{"compound": "TaVO₄", "space_group": "Cmmm", "method": "r²SCAN+U shifted to the HSE06 gap", "a-axis refractive index at 589 nm": 2.44, "RI at 589 nm (along b)": 2.13, "refractive index n in the crystallographic c direction at λ = 589 nm": 2.44}